{"formula": "Ni13FeO14", "sg": "P-1", "case": "neutral vacancy on the Ni sublattice, Ni-rich", "xc": "r2SCAN+U", "energy of formation [eV]": 0.6}
{"formula": "Ta7Te4Se9", "sg": "R3", "xc": "DFT-r2SCAN", "ΔE_f [eV atom⁻¹]": -0.8}